H/Si(001)-(2×1) (fully covered apart from the reacting sites), band of the Ge-Si stretch of SiH3 bonded to Ge (one mode per cell) at the reacting site after the step SiH3CH3(g) → SiH3* + CH3* (at neighbouring atoms of two dimers in one row (bare Ge and bare Ge)), simulation cell of 2.4 nm²
functional: r²SCAN+rVV10
remark: the product may have lower forms
d_avg of the bonds involved in the stretching mode: 2.375 angstrom
bond-projected interatomic force constant in Cartesian coordinates: 8.5 eV/Å²

α-PbO2-type polymorph of TiO2 with 2 substitutional Bi (Ti site) and 1 O vacancy per 12 TiO2 units, most stable configuration found, cell and ions fully relaxed, P-1 symmetry
functional: HSE06 on r²SCAN+rVV10 geometries
remark: not checked against measurements; the α-PbO2-type cell is partly reconstructed; the α-PbO2-type cell's phonons weren't tested
computed electronic band gap: 3.64 eV